Simulation summary

crystal, symmetry, case, theory, remark, E_surf [J/m²]
Sr2Pd4P3, #119, "(100) surface plane, film thickness 8.4 Å", HSE06, doubtful: it includes the strain energy of another functional's geometry, 1.1
Y6C2N, #12, "(010) surface plane, film thickness 5.3 Å", r2SCAN+SOC, doubtful: it includes the strain energy of another functional's geometry, 1.5
MnRh5In4, #123, "(101) surface plane, film thickness 12.4 Å", HSE06, doubtful: it includes the strain energy of another functional's geometry, 2.0
Ca4In2O, #141, "(001) surface plane, film thickness 20.5 Å", LDA, doubtful: it includes the strain energy of another functional's geometry, 0.9